Calculated properties

We ran LAK on BaAl2Ge2 in I4/mmm (r²SCAN geometry) and found that its ballistic conductance per unit area across the (001) plane is 0.123 ×10¹⁵ S/m², its ballistic conductance per unit area across the (100) plane is 0.143 ×10¹⁵ S/m², its ballistic conductance per unit area across the (110) plane is 0.137 ×10¹⁵ S/m², its ballistic conductance per unit area across the (101) plane is 0.143 ×10¹⁵ S/m² and its ballistic conductance per unit area across the (111) plane is 0.138 ×10¹⁵ S/m². We ran ωB97M-V//r2SCAN+rVV10 on the reaction Ba* + 2 F* + 2 PEt3(g) → Ba vacancy + BaF2(PEt3)2(g) at a top Ba atom (originally bonded to 7 F) on BaF2(111) surface (1.48 nm² supercell) (remark: not checked against measurements) and found that its energy of the overall reaction per atom removed is 4.88 eV. When structurally amorphous Mo72N18O10 (liquid-quenched, without atomic vibrations) is calculated with PBEsol + Kubo-Greenwood (remark: the same calculation in r2SCAN missed its lab check on glasses; a learned potential made the glass), the ρ_res is 148 μΩ·cm. When the O_N substitution in the TiN(111)/amorphous HfO2/TiN(111) sandwich containing 5.2 extra O per nm² (within the electrode, d = 1.1 Å from interface 1, site with 6 Ti bonds, 8.6×10¹³ cm^-2) is calculated with r²SCAN (remark: one site in one model), the minimum bond length at the O atom (O–Ti bond) is 2.08 Å and the q_B(O), the net Bader charge is -1.49 e. We ran detailed balance with unit sticking on r2SCAN+rVV10//rev-vdW-DF2 on the cyclic surface species cyclo[CH(CH2CH3)CH2CH2CH2CH2] on the mixed aluminum/nickel-terminated NiAl(110) face (remark: the same calculation in rev-vdW-DF2 missed its lab check on binding energies) and found that its desorption rate constant at 200 °C, log10(k/s⁻¹) is 10.8, its desorption rate constant at 300 °C, log10(k/s⁻¹) is 11.7 and its desorption rate constant at 400 °C, log10(k/s⁻¹) is 12.4. We ran r²SCAN on Sb-doped polar orthorhombic Hf0.5Zr0.5O2 (Pca2₁) with Sb on 6.25% of cation sites and charge-compensating vacancies on 1.56% of O sites (zero external stress, random alloy modelled by one Hf15Zr15Sb2O63 SQS) (remark: not checked against measurements) and found that its bulk modulus (Voigt–Reuss–Hill average) is 196 GPa and its isotropic aggregate shear modulus, (G_V + G_R)/2 is 102 GPa. When H interstitial near the amorphous HfO2/amorphous In3GaZn2O8 interface (d = 2.9 Å from interface 2 into a-HfO2, bonding: 1 O (q = +1), 2 Hf + 1 Zn (q = -1)) is calculated with TASK (remark: one site in one model; one charge is only metastable; its depth differs with its charge; the same calculation in HSE06 missed its lab check), the defect level (+1/-1) above E_V of a-In3GaZn2O8 is 2.72 eV. When the gas-phase reaction [Lu(OiPr)3]2 → 2 Lu(OiPr)3 is calculated with a collision-limit estimate on ωB97M-V//PBE0-D3(BJ) (remark: not checked against measurements), the log10 k_∞ (s⁻¹), upper bound, 200 °C is -10.9, the log10 k_∞ (s⁻¹), upper bound, 300 °C is -4.8 and the log10 k_∞ (s⁻¹), upper bound, 400 °C is -0.5. We ran ωB97X-D3(BJ) on gaseous SiCl2Br2⁻ (doublet, anion of: dibromodichlorosilane) and found that its central atom–ligand distance d(Si–Cl) is 2.103 Å, its central atom–ligand distance d(Si–Br) is 2.429 Å, its angle subtended at Si by two Br atoms is 153 °, its ∠Br–Si–Cl is 98 ° and its angle subtended at Si by two Cl atoms is 103 °. When AlHCl on the mixed aluminum/iridium-terminated IrAl (110) surface is calculated with RPBE//rev-vdW-DF2 (remark: the same calculation in rev-vdW-DF2 missed its lab check; a bond is so stretched that an adsorbate may be little more than its pieces), the formation energy referenced to solid aluminum and HCl gas is -3.03 eV. When the etch step (*O)2Si(OH)2 + H2O(g) → (*O)Si(OH)3 + *OH (H2O breaking the Si-O back bond; once the site has reacted with 1 H2O) on (101)-oriented α-cristobalite SiO2 with 4.9 single surface silanol groups per square nanometer (cell area 1.63 nm²) is calculated with transition-state theory on r2SCAN+rVV10 (remark: this method missed its lab check on barriers; a higher saddle may lie on the way), the log10(r/s⁻¹) for barrier crossing per vacant site from the gas at 1 Torr and 250 °C is -4.8, the log10(r/s⁻¹) for barrier crossing per vacant site from the gas at 1 Torr and 600 °C is -2.3, the log₁₀[k(25 °C)/s⁻¹] for reaction from the adsorbed complex is -10.3, the log₁₀[k(250 °C)/s⁻¹] for reaction from the adsorbed complex is -0.8 and the log₁₀[k(600 °C)/s⁻¹] for reaction from the adsorbed complex is 4.2. When the reaction [O]* + Mo(CO)6 → [O]Mo(CO)5* + CO at a full inhibitor layer of CF3COOH (bound by CF3COOH → C2OF3* + O* + ½ H2; 3.4 per nm²) on bare (110) face of tungsten (surface cell area 1.48 nm²) is calculated with rev-vdW-DF2//r2SCAN+rVV10 (remark: not checked against measurements), the adsorbed-product state energy with respect to the isolated reactants is 0.56 eV and the E(separated products) − E(separated reactants) is 1.26 eV. We ran scalar-relativistic r2SCAN on an isolated pair of neutral Se and Au atoms (lowest electronic state found, spin-unrestricted) and found that its spin-squared expectation value ⟨S²⟩ at 1.4 Å is 0.76, its spin-squared expectation value ⟨S²⟩ at 1.5 Å is 0.76, its spin-squared expectation value ⟨S²⟩ at 1.6 Å is 0.76, its spin-squared expectation value ⟨S²⟩ at 1.8 Å is 0.76, its spin-squared expectation value ⟨S²⟩ at 2 Å is 0.76 and its spin-squared expectation value ⟨S²⟩ at 2.2 Å is 0.76. We ran r2SCAN+rVV10 on polar orthorhombic (Pca21) HfO2 with La on 3.12% of the cation sites and Nb on 3.12% of the cation sites (stress-free, one quasi-random Hf30LaNbO64 cell, single domain, axis 1 the long one and 3 along the polarization as counted from fluorite) (remark: not checked against measurements) and found that its d33 is -2.3 pm/V, its d31 is -3.4 pm/V, its d32 is -1.7 pm/V, its d15 is -2.7 pm/V, its d24 is 7.2 pm/V and its clamped-film piezoelectric coefficient d33,f along c is -3.90 pm/V. We ran r2SCAN+rVV10 on a C atom (in C2H6N; bonded to 3 H and N; one of 2 alike) of reacted Ti(NMe2)4 (split into C6H18N3Ti (on O and Zn) and C2H6N (on Ga)) on bare a-InGaZnO4 surface (adsorbed at an areal density of 0.86/nm²) (remark: one small patch, and a learned potential made the glass; other products may be lower) and found that its shortest C–H bond is 1.09 Å, its longest C–H bond is 1.10 Å, its d(C–N) is 1.45 Å and its height above the topmost non-hydrogen atom of the adsorbate-free surface is 0.1 Å. When the elementary step Si3H8* + Cl* → SiH3SiH2SiH2* + HCl* on TiSi(210) with Si termination (b < c < a setting) is calculated with optB88-vdW//rev-vdW-DF2 (remark: the same calculation in rev-vdW-DF2 missed its lab check; an adsorbate has partly split; a lower path, on which other bonds change too, may exist), the transition-state energy relative to the separately adsorbed reactants is 1.69 eV.